With HSE06-D3(BJ)//r2SCAN+rVV10, we obtain for the etch step (*O)3Zr(OH) + HF(g) + H2O(g) → (*O)3ZrF + H2O(g) + H2O(g) (HF replacing OH, with H2O as the proton's relay; Zr in place of the reacting Si atom) on α-cristobalite SiO2(101) with 4.9 single silanols per nm² (1.63 nm² cell) (remark: the saddle covers only a later part of the step; the saddle may be that of another motion) a computed thin-slab band gap including surface states at the transition state of 7.17 eV.
Calculations on the etch step (*Ge)(*Si)(*SiF)SiF + F2(g) → (*Ge)(*SiF)SiF2 + *SiF (F2 breaking the Si-Si back bond; Ge in place of one of the site's Si neighbours) on (2×1)-reconstructed Si(100) surface with each dimer atom capped by a single F (lateral cell size: 1.18 nm²) with HSE06-D3(BJ)//r2SCAN+rVV10 (remark: its k-points omit Γ, so the gap may be too wide) yield a computed electronic gap of the starting thin slab model, counting surface states of 1.88 eV, a slab valence band maximum (VBM) including surface states, relative to vacuum, before reaction of -7.08 eV, an E_LUMO − E_vac of the slab before reaction of -5.20 eV, a computed electronic gap of the thin product slab (surface states included, no gas-phase products present) of 2.08 eV, a vacuum-aligned highest occupied level of the product slab, free of gaseous products of -7.24 eV and a vacuum-aligned lowest unoccupied level of the product slab, free of gaseous products of -5.16 eV.
With HSE06-D3(BJ)//r2SCAN+rVV10, we obtain for the etch step (*N)2(*NH)SiH + HCl(g) → (*N)2(*NH)SiCl + H2(g) (HCl replacing H) on β-phase Si3N4 (0001) surface functionalized with NH2 at 6.0 groups/nm² and NH at 6.0 groups/nm² (lateral cell size: 1.50 nm²) a computed electronic gap of the starting thin slab model, counting surface states of 4.23 eV, a slab valence band maximum (VBM) including surface states, relative to vacuum, before reaction of -4.96 eV, an E_LUMO − E_vac of the slab before reaction of -0.73 eV, a computed thin-slab band gap including surface states at the transition state of 4.64 eV, a computed electronic gap of the thin product slab (surface states included, no gas-phase products present) of 4.36 eV and a vacuum-aligned highest occupied level of the product slab, free of gaseous products of -5.13 eV.
Calculations on the reaction CH3* + H* → CH4(g) (recombinative desorption) at two top atoms that surface each other across a trough (Si-CH3 and Ge-H) on otherwise H-passivated Si(110) surface (computational cell spanning 1.25 nm^2) with r2SCAN+rVV10 (remark: its k-points omit Γ, so the gap may be too wide) yield a computed E_gap (thin slab, incl. surface states, before reaction) of 2.06 eV, a computed band gap of the thin slab at the transition state (surface states included) of 1.55 eV and a computed HOMO–LUMO gap of the thin slab after reaction (including surface states, any gaseous by-product removed) of 1.03 eV.
With r2SCAN+rVV10, we obtain for the etch step (*Ge)SiHF2 + H2O(g) → *GeH + SiHF2(OH)(g) (H2O breaking the last Si-Ge back bond) on H-Ge(111) surface with each top Ge atom singly terminated (lateral cell size: 1.25 nm²) (remark: its k-points omit Γ, so the gap may be too wide) a computed electronic gap of the starting thin slab model, counting surface states of 1.48 eV, a computed thin-slab band gap including surface states at the transition state of 1.45 eV and a computed electronic gap of the thin product slab (surface states included, no gas-phase products present) of 1.49 eV.